Q: What does PBEsol+SOC give for TiCrNiAl (F-43m)?
A: The net magnetization is 0.42 Bohr magnetons per atom.

Q: What does HSE06 give for MgMnNi4Au2N2 (I4/mmm) (-2% (100) biaxial strain) (remark: not the ground state)?
A: The net magnetization is 0.56 Bohr magnetons per atom.

Q: What does r2SCAN+rVV10 give for FePtNi2B2 (Fmm2)?
A: The net magnetization is 0.45 Bohr magnetons per atom.

Task: estimate the r2SCAN+rVV10 result for Nb3Fe3Ni3InGa2 (Imm2).
Answer: net magnetization 0.50 Bohr magnetons per atom

Q: What does HSE06 give for BiCrO3 (R-3c) (remark: not the ground state)?
A: The net magnetization is 0.60 Bohr magnetons per atom.
In the lab, BiCrO3 (C2/c) shows a saturation moment per atom of 0.01 μB (in a saturating field, approximate weak net moment of antiferromagnet, below 120 K).

Q: What does HSE06+D3(BJ) give for CoO2 (R-3m)?
A: The net magnetization is 0.33 Bohr magnetons per atom.

Q: What does vdW-DF-cx give for CsOsF6 (R-3) (-3% strain applied along the [1-100] axis)?
A: The net magnetization is 0.38 Bohr magnetons per atom.

Task: estimate the r2SCAN result for GdLaN2 (R-3m).
Answer: net magnetization 1.75 Bohr magnetons per atom

Task: estimate the r2SCAN result for CrPt5 (P4/mmm).
Answer: net magnetization 0.37 Bohr magnetons per atom

Q: What does PBEsol give for VZr2TiN4 (Cmmm) (on the lattice of HfZr2TiN4)?
A: The net magnetization is 0.14 Bohr magnetons per atom.

Q: What does HSE06 give for PuCl3 (P63/m) (+4.5% biaxial strain parallel to (0001), zero out-of-plane strain)?
A: The net magnetization is 1.25 Bohr magnetons per atom.

Task: estimate the r2SCAN result for EuCuCoP2 (I-4m2).
Answer: net magnetization 1.53 Bohr magnetons per atom

Task: estimate the r2SCAN+D3(BJ) result for Rb2VCl3F (Immm) (+2.4% strain applied along the [001] axis) (remark: not the ground state).
Answer: net magnetization 0.43 Bohr magnetons per atom

Q: What does mTASK give for BaVNiP2 (I-4m2) (+0.8% (110) biaxial strain)?
A: The net magnetization is 0.24 Bohr magnetons per atom.

Task: estimate the PBEsol+SOC result for Pb2Mn2S3Te (Pm).
Answer: net magnetization 0.00 Bohr magnetons per atom

Task: estimate the PBEsol+SOC result for BaSrCaRuO6 (I-4).
Answer: net magnetization 0.19 Bohr magnetons per atom

Q: What does LDA give for Gd3AlC (Pm-3m) (-3.6% biaxial strain in the (001) plane)?
A: The net magnetization is 4.23 Bohr magnetons per atom.

Q: What does HSE06 give for Co3PtN (Pm-3m) (+1% (001) biaxial strain)?
A: The net magnetization is 1.23 Bohr magnetons per atom.

Task: estimate the HISS result for FePt2Hg (P4/mmm) (on the lattice of FePt2Zn).
Answer: net magnetization 1.03 Bohr magnetons per atom

Task: estimate the r2SCAN result for NiAs-type CrS (constrained to the NbS lattice).
Answer: net magnetization 1.95 Bohr magnetons per atom

Q: What does BEEF-vdW give for VPd3Au2 (Cmmm) (remark: not the ground state)?
A: The net magnetization is 0.34 Bohr magnetons per atom.

Task: estimate the r2SCAN result for FeB (Cmcm) (+2.25% [100]/[001] shear strain).
Answer: net magnetization 0.96 Bohr magnetons per atom
In the lab, unstrained FeB (Pnma) shows a saturation moment per atom of 0.56 μB (extrapolated to 0 K).

Task: estimate the HSE06 result for CrSeTe (P3m1).
Answer: net magnetization 0.86 Bohr magnetons per atom

Q: What does r2SCAN give for MnAu2 (I4/mmm)?
A: The net magnetization is 1.40 Bohr magnetons per atom.
When it is measured, the saturation moment per atom is 1.16 μB (in a saturating field, field-induced ferromagnetic state, above 20 kOe).

Q: What does r2SCAN give for PtPdCo2 (Cmmm)?
A: The net magnetization is 1.21 Bohr magnetons per atom.

Task: estimate the PBEsol result for CoCu2In2 (P3m1) (on the lattice of CoAu2In2).
Answer: net magnetization 0.20 Bohr magnetons per atom

Task: estimate the optB86b-vdW result for SrPdMnGe2 (F222).
Answer: net magnetization 0.61 Bohr magnetons per atom

Task: estimate the WC result for Fe2RuIn3 (P4/mmm).
Answer: net magnetization 0.64 Bohr magnetons per atom

Task: estimate the HSEsol result for CoPt8 (I4/mmm) (under 10 GPa pressure).
Answer: net magnetization 0.49 Bohr magnetons per atom

Q: What does optB88-vdW give for MoO2 (Fm-3m)?
A: The net magnetization is 0.67 Bohr magnetons per atom.

Task: estimate the optB86b-vdW result for YCo2Zn (R3m).
Answer: net magnetization 0.51 Bohr magnetons per atom

Q: What does PBEsol give for Ag2MnSnSe4 (I-42m)?
A: The net magnetization is 0.60 Bohr magnetons per atom.